Computed values

Crystal; Symmetry; System; Method; Net magnetic moment [μB per atom]
Co3 Ga2 Mn1 W2; I4mm; -; PBEsol; 0.1
CuSnF6; P-1; -3% uniaxial strain along [010]; PBEsol+SOC; 0.1
F1 Gd1 Se1; P4/nmm; -; PBEsol+U; 2.3
Br1 Fe1 Na1 O6; P312; -; PBEsol+SOC; 0.2